## self-trapped holes (a peroxide at charge +2) in amorphous InGaZnO4 of low density (5.53 g/cm³), on atoms within a few Å of an O site at the top of the valence band, originally bonded to Ga at 1.83 Å, Zn at 1.90 Å, Zn at 1.91 Å
r2SCAN meta-GGA results
remark: a learned potential made the glass; not checked against measurements, and a related check on crystals missed; a single hole may be bound too weakly; one site in one model
transition level ε(+/0) measured down from the CBM: 1.51 eV
transition level ε(+/0) measured from the VBM: 0.01 eV